Compound & Space group & Theory & Remark & Result \\
\hline
SnGeO4 & Cmmm, No. 65 & PBEsol & - & calculated minimum direct band gap 0.962 eV \\
Fe4O5 & I4/m, No. 87 & PET-OMat-S (machine-learned potential) & without LO-TO splitting & highest Γ-point phonon frequency 529 cm^-1 \\
PbPtTi & F-43m, No. 216 & HSE06 & - & VRH shear modulus G 51.16 GPa; Hill-averaged Young's modulus 137.1 GPa; C11 201.3 GPa; C12 113.6 GPa; C44 56.71 GPa; Poisson's ratio (Hill) 0.340 \\
PtSSe & P6_3mc, No. 186 & r²SCAN+rVV10 & - & heat of formation -0.47 eV atom⁻¹ \\